Li2GeO3 (Cmc2_1, No. 36) was studied in r2SCAN, static, by perturbation theory, where its static Kurtz–Perry effective NLO coefficient dKP equals 0.36 pm/V and its largest static nonlinear optical coefficient d for parallel polarisations equals 0.61 pm/V.
SrMgZnP2 (P3m1) was studied in r2SCAN, static, by perturbation theory, where its static Kurtz–Perry effective NLO coefficient dKP equals 26.20 pm/V and its largest static nonlinear optical coefficient d for parallel polarisations equals 39.48 pm/V.